Simulation summary

formula	space group	method	E_form [eV per atom]
Li₁₂Al₁₃O₂₆	P1, No. 1	DFT (r2SCAN)	-2.9